Computed values

Calculations on PtMo3V4 (P4/mmm, tetragonal) with r²SCAN yield a N(EF) of 0.65 per eV per atom.

Calculations on Cu3Si2 (R-3m, rhombohedral) with r²SCAN yield a N(EF) of 0.26 per eV per atom.